{"formula": "CsNiC2N2Br", "sg": "I4/mmm", "case": "neutral N vacancy, 28-atom cell, from the pure elements", "xc": "r²SCAN", "formation energy [eV]": 5.1}
{"formula": "HfPt9Sn2", "sg": "P4/mmm", "case": "neutral Hf-on-Pt antisite (site 2 of 4), 24-atom cell, from the pure elements", "xc": "GGA-PBEsol", "formation energy [eV]": -0.8}